First-principles data

| Compound | Symmetry | Case | Method | max. displacement of host atoms [angstrom] |
|---|---|---|---|---|
| CsMnTe2 | P-1 | neutral Li interstitial, cell size N_atoms = 32 | r2SCAN meta-GGA | 0.461 |
| Ba6IrPtAu2 | R3 | neutral interstitial Pt, cell size N_atoms = 30 | r2SCAN meta-GGA | 0.221 |
| CsHPtF6 | C2 | neutral F interstitial, 36-atom cell | r2SCAN meta-GGA | 1.743 |
| RbAlS2 | Ama2 | neutral interstitial Rb, cell size N_atoms = 48 | r2SCAN meta-GGA | 1.711 |
| La2WO6 | P21/c | neutral H interstitial, 36-atom cell | HSE06 hybrid DFT | 0.311 |
| SrPb2O2Cl2 | C2/m | neutral Sr-site vacancy, cell size N_atoms = 28 | r²SCAN+rVV10 | 0.387 |
| CrIr2Zn | P4/mmm | neutral H interstitial, 32-atom cell | r2SCAN meta-GGA | 0.089 |
| La2ScAlO6 | R3 | neutral interstitial O, cell size N_atoms = 30 | r2SCAN meta-GGA | 0.708 |